{"compound": "magnesium indium selenide Mg3In2Se6", "space_group": "R-3m", "system": "temperature: 900, bands: hse06, carriers: electrons, doping: 19", "method": "perturbation theory (r2SCAN)", "high-frequency dielectric constant used as input to AMSET": 6.2}
{"compound": "In1 Si1 Te3", "space_group": "P-31m", "method": "DFT-HSE06", "calculated bandgap energy [eV]": 0.9}
{"compound": "sodium palladium phosphide Na2PdP", "space_group": "Cmcm", "system": "(310)-oriented surface", "method": "DFT-PBEsol", "workfunction [eV]": 3.4}
{"compound": "barium magnesium titanium oxide Ba2MgTiO5", "space_group": "Ima2", "method": "r2SCAN+U", "volume per atom [Å³ per atom]": 15}
{"compound": "Sc-Zr-Ru compound ScZrRu2", "space_group": "Fm-3m", "method": "r2SCAN, for the best-conducting or the mean polarisation", "remark": "above a zero of ε1 at 1.22 eV that is too damped to count", "lowest plasmon energy (best-conducting or mean polarization) [eV]": 11.71}
{"compound": "Ir-Au compound Ir2Au", "space_group": "P-3m1", "system": "(01-11)-oriented surface", "method": "DFT-r2SCAN", "surface energy γ [J m-2]": 1.7}
{"compound": "Mn-Fe-Co compound MnFeCo2", "space_group": "P4/mmm", "system": "(100)-oriented surface", "method": "DFT-r2SCAN", "surface energy γ [J m-2]": 2.6}
{"compound": "Ge1 S4 Zn2", "space_group": "I-4", "system": "start: r²SCAN", "method": "G0W0@r2SCAN", "lowest direct QP gap from one-shot GW starting from r2SCAN [eV]": 3.56, "direct QP gap minus fundamental QP gap (G_0W_0 from r2SCAN) [eV]": 0.00}
{"compound": "zinc vanadium oxide Zn3V2O8", "space_group": "P-1", "method": "r2SCAN+U", "modulus of rigidity (G) [GPa]": 31, "elastic modulus (E) [GPa]": 82}
{"compound": "silver magnesium gallium telluride AgMg2GaTe4", "space_group": "I-42m", "method": "r2SCAN+rVV10, without spin-orbit coupling, over all directions", "electron effective mass m* [mₑ]": 0.24}
{"compound": "magnesium cadmium selenide Mg4CdSe5", "space_group": "P3m1", "method": "DFT-r2SCAN", "mass per unit volume [g/cm³]": 3.74, "signed distance to the hull of all other phases (positive above) [meV atom⁻¹]": 2, "energy of cohesion [eV per atom]": 3.38}
{"compound": "vanadium copper carbide V2CuC", "space_group": "P6_3/mmc", "method": "DFT-r2SCAN", "enthalpy of formation [eV per atom]": -0.3}
{"compound": "Y-Ru-Ga compound YRuGa2", "space_group": "Pnma", "method": "DFT-r2SCAN", "frequency of the highest optical mode at q = 0 neglecting LO–TO splitting [cm⁻¹]": 274, "lowest optical phonon frequency [cm⁻¹]": 71, "frequency ω for in-phase motion of yttrium and its periodic copies [cm⁻¹]": 133.9}
{"compound": "C15 ZrZn2 (111) surface", "method": "DFT-r2SCAN", "surface energy γ [J m-2]": 1.7}
{"compound": "zirconium molybdenum carbide Zr2Mo2C3", "space_group": "C2/m", "method": "r2SCAN, Reuss's bound at 300 K", "r2SCAN-calculated K_Reuss at 300 K [GPa]": 205.3}
{"compound": "Pt1 S1 Se1", "space_group": "P3m1", "method": "r2SCAN+D4", "volume per atom [Å³ per atom]": 20}